Computed values

Task: estimate the r²SCAN on HSE06 geometries result for the Fe<sub>Ga</sub>-P<sub>N</sub> associate in hexagonal gallium nitride (charge 0, spin 5/2, about C3v symmetry, nucleus: Ga with 4 N at 1.93 to 1.96 Å, 2.94 Å from the atom with the most spin, mean of 3 alike).
Answer: ⁶⁹Ga quadrupolar coupling constant C<sub>Q</sub> -6.53 MHz and ∫(ρ↑ − ρ↓) dV over the atom's Voronoi cell 0.008 electrons